DFT results

According to PET-MAD-S 1.6 (machine-learned potential), C2 In1 V3 in #194 has a formation energy of -0.54 eV per atom. At the PBEsol on HSE06 bands + SOC level, B2 N1 P1 in #26 (ε$_{biax}$ = -1.2% in the (100) plane) (remark: doubtful) shows an electron mobility at 300 K (mean over directions) of 709.2 cm²/(V s), an electron mobility at 300 K (in the strained plane, on average) of 296.0 cm²/(V s), an electron mobility at 300 K (normal to the strained plane) of 1535 cm²/(V s), a hole mobility at 300 K (mean over directions) of 932.2 cm²/(V s), a hole mobility at 300 K (in the strained plane, on average) of 435.9 cm²/(V s) and a hole mobility at 300 K (normal to the strained plane) of 1925 cm²/(V s).